Computed values

compound  symmetry  system  theory  result
IrRh<sub>2</sub>  I4/mmm  -  r²SCAN  ρλ figure of merit for basal-plane transport 3.698 10⁻¹⁶ Ω m²; out-of-plane (c-axis) ρλ product 4.505 10⁻¹⁶ Ω m²
Ta<sub>2</sub>Ir  I4/mcm  -  GGA-PBEsol  ρλ figure of merit for basal-plane transport 15.04 10⁻¹⁶ Ω m²; out-of-plane (c-axis) ρλ product 12.36 10⁻¹⁶ Ω m²; ν (Hill average) 0.352; polycrystalline P-wave velocity 4.553 km/s; S-wave velocity of the polycrystalline material 2.175 km/s; elastic Debye temperature θ<sub>D</sub> 282.8 K
SrIrGe<sub>2</sub>  R-3m  at the lattice parameters of SrNiGe<sub>2</sub>  GGA-PBEsol  ρλ figure of merit for basal-plane transport 11.83 10⁻¹⁶ Ω m²; out-of-plane (c-axis) ρλ product 59.27 10⁻¹⁶ Ω m²
CaZn2Ag2  I4/mmm  -  GGA-PBEsol  ρλ figure of merit for basal-plane transport 10.63 10⁻¹⁶ Ω m²; out-of-plane (c-axis) ρλ product 9.611 10⁻¹⁶ Ω m²; ν (Hill average) 0.374; polycrystalline P-wave velocity 3.741 km/s; S-wave velocity of the polycrystalline material 1.680 km/s; elastic Debye temperature θ<sub>D</sub> 209.9 K
TiNb<sub>2</sub>  I4/mmm  -  r²SCAN  ρλ figure of merit for basal-plane transport 4.546 10⁻¹⁶ Ω m²; out-of-plane (c-axis) ρλ product 7.373 10⁻¹⁶ Ω m²
Y<sub>2</sub>CoCuC  P4/mmm  at the lattice parameters of Y<sub>2</sub>CoPdC  r²SCAN  ρλ figure of merit for basal-plane transport 20.81 10⁻¹⁶ Ω m²; out-of-plane (c-axis) ρλ product 11.16 10⁻¹⁶ Ω m²
Ti3TaIn2  P4/mmm  -  GGA-PBEsol  ρλ figure of merit for basal-plane transport 13.52 10⁻¹⁶ Ω m²; ν (Hill average) 0.302; polycrystalline P-wave velocity 4.753 km/s; S-wave velocity of the polycrystalline material 2.533 km/s; elastic Debye temperature θ<sub>D</sub> 321.2 K
RuIr  P4/nmm  -  GGA-PBEsol  ρλ figure of merit for basal-plane transport 3.939 10⁻¹⁶ Ω m²; out-of-plane (c-axis) ρλ product 4.774 10⁻¹⁶ Ω m²
CdAgCu  I4mm  -  r²SCAN  ρλ figure of merit for basal-plane transport 7.885 10⁻¹⁶ Ω m²; out-of-plane (c-axis) ρλ product 9.096 10⁻¹⁶ Ω m²
Hf2TaRu  P4/mmm  -  r²SCAN  ρλ figure of merit for basal-plane transport 6.716 10⁻¹⁶ Ω m²; out-of-plane (c-axis) ρλ product 18.66 10⁻¹⁶ Ω m²
molybdenum mononitride (MoN)  R3m  at the lattice parameters of TiN  GGA-PBEsol  ρλ figure of merit for basal-plane transport 5.669 10⁻¹⁶ Ω m²; out-of-plane (c-axis) ρλ product 19.96 10⁻¹⁶ Ω m²
CuAu  P-3m1  -  r²SCAN  ρλ figure of merit for basal-plane transport 7.232 10⁻¹⁶ Ω m²; out-of-plane (c-axis) ρλ product 11.65 10⁻¹⁶ Ω m²